DFT results

At the r2SCAN+D4 level, T′-Nd$_2$CuO$_4$ (remark: the highest of several in any direction; with HSE06's ε∞) shows a long-wavelength LO phonon frequency ω$_{LO}$ of 627 cm⁻¹.